DFT results

HSE predicts that a CrCa3N3(001) slab [Cmcm] (10.0 Å thin film) has an electron affinity of 2.24 eV.
GGA-PBEsol gives Pd5YMgP2 [P4/mmm] a density of states within about 0.4 eV of the Fermi level of 0.274 states/eV per atom.
GGA-PBEsol gives Au6PdMg2 [C2/m] a density of states within about 0.2 eV of the Fermi level of 0.285 states/eV per atom, a shear modulus (Hill average) of 37.63 GPa, a Young's modulus (Hill average) of 103.7 GPa, a Poisson's ratio (Hill average) of 0.377, a longitudinal speed of sound in a polycrystal of 3.590 km/s and a transverse speed of sound in a polycrystal of 1.593 km/s.
HSE12s+SOC predicts that W2ZrO8 [P-3m1] (remark: doubtful) has a hole mass (harmonic mean over directions) of 2.865 m_e.
r²SCAN gives a substitutional ruthenium impurity at the iron site (next to 4 B, 5 Co, 3 Fe and 3 Ni) in NiCo4Fe3B4 [Cm] (1/9 substitution) a density of states within about 0.4 eV of the Fermi level of 0.555 states/eV per atom, a spin polarisation near the Fermi level of -52.45 %, a net spin moment of the cell of 38.17 μB and a largest spin moment on one atom of 2.707 μB.
r²SCAN predicts that Cs2SnF6 [Fm-3m] has a formation energy of -3.00 eV per atom.
r2SCAN+rVV10 predicts that a SnCoY(100) slab [Pnma] (7.2 Å thin film) has a work function of 4.45 eV.
GGA-PBEsol gives the (110) surface of Ag2ClBr [I-42d] (10.6 Å film) an ionization potential of 6.26 eV.
OFR2 predicts that a substitutional nickel impurity at the cobalt site in Pd3CoSi4 [Pm] (1/4 substitution) has a density of states within about 0.4 eV of the Fermi level of 0.277 states/eV per atom.
r²SCAN predicts that a neutral nitrogen monovacancy (next to 4 Ta) in ordered Ta1.5Nb0.5CN [P3m1] (vs. pure elements, 32 atoms/cell) has a formation energy of 2.19 eV.
TM gives ZnLiIrMg [F222] a density of states within about 0.4 eV of the Fermi level of 0.319 states/eV per atom.
HISS predicts that a neutral tantalum monovacancy (site 2 of 3) in WTa3C3 [R3m] (28 atoms per supercell) has a density of states within about 0.4 eV of the Fermi level of 0.259 states/eV per atom.
GGA-PBEsol gives a CuZr2Ge4(001) slab [Cmcm] (9.4 Å thin film) a density of states within about 0.2 eV of the Fermi level of 0.498 states/eV per atom.
r²SCAN predicts that a Bi2S3(0001) slab [R-3c] (12.4 Å thin film) has a surface energy of 0.33 J/m².
r²SCAN gives CrMo3C4 [Imm2] a formation energy of -0.09 eV per atom.
GGA-PBEsol gives a Rh2MnZr(110) slab [Fm-3m] (6.6 Å thin film) a net magnetic moment of 1.08 μB per atom.